amorphous Si2N2O, Ti on Si's site / HSE06 (remark: this method missed its lab check in oxides; a learned potential made the glass) / standard deviation over sites of the vertical charge transition level above the VBM, charge 0 to -1: 0.47 eV / standard deviation over sites of the vertical charge transition level above the VBM, charge -1 to 0: 0.58 eV / standard deviation over sites of the vertical charge transition level above the VBM, charge -2 to -1: 0.61 eV
amorphous Nb63Si24La13 oxide / r2SCAN+rVV10 (remark: a learned potential made the glass) / electronic contribution to the dielectric constant: 3.81 / static dielectric constant: 16.7
amorphous Ti64B30W6 / r2SCAN (remark: a learned potential made the glass; not converged) / S(300 K): 0.9 uV/K
amorphous As40S35Te25 / r2SCAN+rVV10 (remark: a learned potential made the glass; this method failed its lab check; its conductivities tend to be low) / harmonic (Allen-Feldman) thermal conductivity at 100 K: 0.128 W/m·K / harmonic (Allen-Feldman) thermal conductivity at 150 K: 0.136 W/m·K / harmonic (Allen-Feldman) thermal conductivity at 200 K: 0.140 W/m·K / harmonic (Allen-Feldman) thermal conductivity at 250 K: 0.142 W/m·K / harmonic (Allen-Feldman) thermal conductivity at 400 K: 0.144 W/m·K / harmonic (Allen-Feldman) thermal conductivity at 500 K: 0.145 W/m·K